Compound & Symmetry & System & Functional & Remark & Result \\
\hline
BaHfSe$_{3}$(001) & No. 63 & thickness t = 13.0 Å & HSE & - & mean nearest-neighbour (NN) spacing 2.711 Å; film thickness measured between the outermost atomic centers 11.33 Å; minimum distance between any two atoms 2.526 Å \\
In$_{6}$PAs$_{4}$Sb & No. 156 & neutral In vacancy (site 5 of 6), supercell of 36 atoms & r²SCAN & - & average outward displacement of the defect's nearest neighbors -0.525 Å; maximum host-atom displacement Δr$_{max}$ 0.627 Å \\
MoNi$_{5}$ & No. 216 & substitutional Re impurity at the Mo site, on 1 of 4 sublattice sites & DFT-LDA & doubtful: it includes the strain energy of another functional's geometry & substitutional energy 0.8 eV \\
ZrNb$_{2}$WN$_{4}$ & No. 156 & substitutional Ta impurity at the Nb site (site 1 of 2), on 1 of 8 sublattice sites & vdW-DF3-opt1 & - & substitutional energy 0.1 eV \\
magnesium cyanamide(11$\bar{2}$0) & No. 166 & thickness t = 8.2 Å & HSE & - & conduction band minimum below the vacuum level 1.5 eV \\
YZr$_{5}$N$_{6}$ & No. 12 & - & r²SCAN & - & mean density of states in a window of roughly ±0.4 eV centred on E$_{F}$ 0.300 states/eV per atom \\
CaTa2O6 & C2/m & (010) surface, 7.6 Å film & mBEEF & doubtful: it includes the strain energy of another functional's geometry & surface energy σ 1.0 J/m^2 \\
Cs$_{6}$KNaS$_{4}$ & No. 121 & - & DFT-LDA & - & enthalpy of formation -1.1 eV atom⁻¹ \\
Y$_{9}$Al$_{3}$SO$_{2}$ & No. 164 & - & AM05 & doubtful: it includes the strain energy of another functional's geometry & enthalpy of formation -1.2 eV atom⁻¹ \\
Ti$_{4}$AlC$_{2}$S(11$\bar{2}$0) & No. 187 & thickness t = 6.2 Å & HISS & - & calculated band gap E$_{g}$ 0.0 eV \\
Sc2NO & C2/c & (001) surface, 8.9 Å film & GGA-PBEsol & - & calculated band gap E$_{g}$ 0.0 eV \\
MgTl$_{2}$SiSe$_{4}$(100) & No. 121 & thickness t = 4.0 Å & HSE & - & calculated direct gap E$_{g}$,dir 1.558 eV \\
Fe$_{13}$Ge$_{3}$ & No. 221 & substitutional Pd impurity at the Fe site (site 4 of 4), with 7.69% palladium & r²SCAN & - & mean density of states in a window of roughly ±0.4 eV centred on E$_{F}$ 0.598 states/eV per atom; spin polarization near E$_{F}$ -41.88 %; total spin magnetic moment of the cell 31.25 μB; max. atomic spin moment m$_{s}$ 2.975 μB \\
chalcopyrite copper indium sulfide & No. 122 & substitutional Hf impurity at the Cu site, on 1 of 8 sublattice sites & r²SCAN & - & total spin magnetic moment of the cell 0.926 μB; max. atomic spin moment m$_{s}$ 0.300 μB \\
SnGe$_{10}$Si & No. 156 & neutral Ge vacancy (site 9 of 10), 48-atom simulation cell, with respect to the elemental phases & GGA-PBEsol & doubtful & E$_{form}$ 1.9 eV \\
Zr$_{3}$Te & No. 123 & substitutional P impurity at the Te site, on 1 of 8 sublattice sites & r²SCAN+SOC & - & mean density of states in a window of roughly ±0.4 eV centred on E$_{F}$ 0.833 states/eV per atom \\
HfSn4Se10 & P-3m1 & - & DD-RSH-CAM & - & calculated widest band gap in the vicinity of the Fermi level 1.438 eV; calculated E$_{gap}$ (HOMO-LUMO) 1.438 eV \\
CaCoPdGe2 & I-4m2 & (100) surface, 6.1 Å film & r²SCAN & doubtful & work function 3.9 eV \\
Mg$_{2}$Ru$_{2}$P(100) & No. 127 & thickness t = 6.0 Å & r²SCAN & doubtful & mean density of states in a window of roughly ±0.2 eV centred on E$_{F}$ 0.455 states/eV per atom \\
pentaniobium trisilicide & No. 140 & substitutional Au impurity at the Nb site (11-fold site), with 5% gold & TASK & - & mean density of states in a window of roughly ±0.4 eV centred on E$_{F}$ 0.365 states/eV per atom \\
beta-bismuth fluoride & - & neutral F vacancy (3-fold site), supercell of 32 atoms & r²SCAN+D3(BJ)-ATM & doubtful: it relaxed to a cell whose proportions differ from the given one's by over 8% & total spin magnetic moment of the cell 1 μB; max. atomic spin moment m$_{s}$ 0.162 μB \\
Pt2Sn3 & P63/mmc & Lu substituting for Sn (10-fold site), 4.17% Lu & r²SCAN+SOC & - & mean density of states in a window of roughly ±0.4 eV centred on E$_{F}$ 0.308 states/eV per atom \\
MnFeIr6 & P4/mmm & - & r²SCAN & - & calculated band gap E$_{g}$ 0.0 eV \\
Mg$_{3}$TlInGa$_{3}$ & No. 5 & - & vdW-DF2 & - & mean density of states in a window of roughly ±0.4 eV centred on E$_{F}$ 0.394 states/eV per atom \\